Compound & Symmetry & Functional & Remark & Result \\
\hline
cubic BaSr$_3$Zr$_4$O$_{12}$ & Im$\bar{3}$m & SevenNet-0+D3(BJ) (machine-learned potential) & - & maximum zone-centre vibrational frequency of the computational cell 818.4 1/cm \\
monoclinic HfTiN$_2$O & Cc & PBE & - & maximum zone-centre vibrational frequency of the computational cell 795.0 1/cm \\
tetragonal Ag$_2$BrCl & P4/mmm & r2SCAN & - & maximum zone-centre vibrational frequency of the computational cell 157.6 1/cm; AgCl–AgBr mixing energy (Fm$\bar{3}$m endmembers as reference) 6.247 meV per atom \\
zinc-blende SiGe & F-43m & Tersoff (force field) & - & maximum zone-centre vibrational frequency of the computational cell 446.5 1/cm; mixing energy relative to Si and Ge in the Fd$\bar{3}$m structure 8.959 meV per atom \\
antiperovskite Sr$_3$NBi & - & PET-OMAD-S (machine-learned potential) & - & maximum zone-centre vibrational frequency of the computational cell 408.6 1/cm \\
rock-salt ScP & - & r2SCAN & - & maximum zone-centre vibrational frequency of the computational cell 322.4 1/cm \\
orthorhombic HfGeO$_4$ & Ima2 & MACE-MPA-0+D3(BJ) (machine-learned potential) & - & maximum zone-centre vibrational frequency of the computational cell 932.4 1/cm \\
tetragonal NaLiPtH$_4$ & I$\bar{4}$m2 & SevenNet-0 (machine-learned potential) & doubtful: it relaxed to a cell whose proportions differ from the given one's by over 8% & maximum zone-centre vibrational frequency of the computational cell 2265 1/cm; Na$_2$PtH$_4$–Li$_2$PtH$_4$ mixing energy (I4/mmm endmembers as reference) 7.517 meV per atom \\
monoclinic HfZrW$_2$N$_4$O$_4$ & Cm & MACE-MPA-0+D3(BJ) (machine-learned potential) & - & maximum zone-centre vibrational frequency of the computational cell 852.0 1/cm; ZrWN$_2$O$_2$–HfWN$_2$O$_2$ mixing energy (C2/m endmembers as reference) 1.414 meV per atom \\
SiSn & P-6m2 & r2SCAN & - & maximum zone-centre vibrational frequency of the computational cell 442.3 1/cm \\
monoclinic Cd$_2$HfSnO$_6$ & Cm & SevenNet-0 (machine-learned potential) & - & maximum zone-centre vibrational frequency of the computational cell 659.1 1/cm; CdSnO$_3$–CdHfO$_3$ mixing energy (C2/m endmembers as reference) 3.576 meV per atom \\
Si5GeN8 & R-3m & PET-MAD-S 1.6 (machine-learned potential) & - & maximum zone-centre vibrational frequency of the computational cell 950.0 1/cm; Ge$_3$N$_4$–Si$_3$N$_4$ mixing energy (Fd$\bar{3}$m endmembers as reference) 28.72 meV per atom \\